Rb2TiBr6 [Fm-3m] by r2SCAN+rVV10 → band gap pressure coefficient -42.8 meV/GPa, calculated band gap volume deformation potential 0.75 eV, calculated derivative of the smallest direct gap with respect to ln V 0.67 eV, K 17.6 GPa
rhombohedral BiCuP2Se6 [R-3] by r2SCAN+rVV10 → band gap pressure coefficient -2.1 meV/GPa, calculated band gap volume deformation potential 0.05 eV, calculated derivative of the smallest direct gap with respect to ln V -0.88 eV, K 23.7 GPa
monoclinic Nb2O6Pd [C2/c] by DFT-r2SCAN → band gap pressure coefficient 10.1 meV/GPa, calculated band gap volume deformation potential -1.21 eV, calculated derivative of the smallest direct gap with respect to ln V -2.84 eV, K 120 GPa
tetragonal F2In2O5Sr3 [I4/mmm] by DFT-r2SCAN → band gap pressure coefficient 39.3 meV/GPa, calculated band gap volume deformation potential -4.31 eV, calculated derivative of the smallest direct gap with respect to ln V -7.85 eV, K 110 GPa
hexagonal AlTe [P-6m2] by r2SCAN+rVV10 → band gap pressure coefficient -208 meV/GPa, calculated band gap volume deformation potential 4.55 eV, calculated derivative of the smallest direct gap with respect to ln V 0.01 eV, K 21.9 GPa
monoclinic BaMg2O7Si2 [C2/c] by DFT-r2SCAN → band gap pressure coefficient 106 meV/GPa, calculated band gap volume deformation potential -7.14 eV, calculated derivative of the smallest direct gap with respect to ln V -5.44 eV, K 67.1 GPa
Mg2ZnS3 [Cc] by DFT-r2SCAN → band gap pressure coefficient 76.2 meV/GPa, calculated band gap volume deformation potential -4.99 eV, calculated derivative of the smallest direct gap with respect to ln V -4.99 eV, K 65.4 GPa
orthorhombic CuO4Se [C2221] by DFT-r2SCAN → band gap pressure coefficient 47.0 meV/GPa, calculated band gap volume deformation potential -1.19 eV, calculated derivative of the smallest direct gap with respect to ln V -1.64 eV, d(log moment)/d(log volume) 0.00, K 25.3 GPa
orthorhombic CdMgS2 [Pmn21] by DFT-r2SCAN → band gap pressure coefficient 30.0 meV/GPa, calculated band gap volume deformation potential -1.59 eV, calculated derivative of the smallest direct gap with respect to ln V -1.25 eV, K 53.0 GPa
zinc-blende OZn by DFT-r2SCAN → band gap pressure coefficient 9.5 meV/GPa, calculated band gap volume deformation potential -1.43 eV, calculated derivative of the smallest direct gap with respect to ln V -1.43 eV, K 150 GPa; vs measured: OZn (wurtzite, P63mc): pressure slope of the gap 24.7 meV/GPa (6 K, A valence band), bulk modulus 144 GPa (Voigt average from measured single-crystal stiffnesses)
cubic BaCrO6SnSr [F-43m] by r2SCAN+U → band gap pressure coefficient 5.5 meV/GPa, calculated band gap volume deformation potential -0.94 eV, calculated derivative of the smallest direct gap with respect to ln V -1.06 eV, d(log moment)/d(log volume) 0.64, K 172 GPa
Ti3Pt4Sb4 [I-42m] by DFT-r2SCAN → band gap pressure coefficient 4.6 meV/GPa, calculated band gap volume deformation potential -0.61 eV, calculated derivative of the smallest direct gap with respect to ln V -0.58 eV, K 134 GPa
triclinic C13H17ClN2O [P-1] by r2SCAN+rVV10 → band gap pressure coefficient -44.2 meV/GPa, calculated band gap volume deformation potential 0.56 eV, calculated derivative of the smallest direct gap with respect to ln V 0.59 eV, K 12.7 GPa
rhombohedral Ag6BaF12 [R-3m] by DFT-r2SCAN → band gap pressure coefficient -16.4 meV/GPa, calculated band gap volume deformation potential 0.81 eV, calculated derivative of the smallest direct gap with respect to ln V 1.36 eV, d(log moment)/d(log volume) -1.64, K 49.2 GPa
CrO(SeO4) [P-1] by DFT-r2SCAN → band gap pressure coefficient -21.7 meV/GPa, calculated band gap volume deformation potential 1.33 eV, calculated derivative of the smallest direct gap with respect to ln V 1.40 eV, d(log moment)/d(log volume) 0.14, K 61.5 GPa
Rb2ZnGeSe4 [I-42m] by r2SCAN+rVV10 → band gap pressure coefficient -53.5 meV/GPa, calculated band gap volume deformation potential 1.43 eV, calculated derivative of the smallest direct gap with respect to ln V 0.37 eV, K 26.8 GPa